{"formula": "reaction Ru(C2H5)Cp(CO)2* → RuCp(CO)2* + C2H5* on Ru(0001) precovered with 10.1 H per nm²", "case": "1.59 nm² surface supercell", "xc": "harmonic transition-state theory on rev-vdW-DF2", "remark": "this method missed its lab check on clean surfaces' barriers; the search may have missed a lower arrangement of the layer; may be too fast, as any rise to the separated fragments isn't counted", "log10(k1/s⁻¹), forward step, T = 200 °C": 8.1, "log10(k1/s⁻¹), forward step, T = 300 °C": 9.0, "log10(k1/s⁻¹), forward step, T = 400 °C": 9.6, "common logarithm of the reaction probability per surface collision from the gas phase at 300 °C, layer blocking not included": 0.0}